## strontium oxide SrO$_{3}$ (Aea2, orthorhombic), valence-band holes
HSE06 + spin-orbit coupling results
Seebeck coefficient at room temperature and a carrier concentration of 1e+18 cm⁻³: 588 μV/K
Seebeck coefficient at room temperature and a carrier concentration of 1e+19 cm⁻³: 391 μV/K
Seebeck coefficient at room temperature and a carrier concentration of 1e+20 cm⁻³: 202 μV/K
Seebeck coefficient at room temperature and a carrier concentration of 1e+21 cm⁻³: 65 μV/K

## zincblende CuCl
r2SCAN meta-GGA results
max. thickness-shear k²: 21.2 %
maximum e$_{31}$,f of a clamped film: 0.62 C m⁻²
maximum thin-film energy harvesting figure of merit: 5.9 GPa

## TiSiO$_{4}$ (F$\bar{4}$3m, cubic)
r2SCAN meta-GGA results
V/N: 20 A^3/atom

## Ag2ZnSnTeS3 (Cm), at 300 K
r2SCAN+rVV10 results
phonon frequency at which cumulative κ$_{lat}$ reaches 50% of the total: 44 cm-1
phonon frequency at which cumulative κ$_{lat}$ reaches 90% of the total: 130 cm-1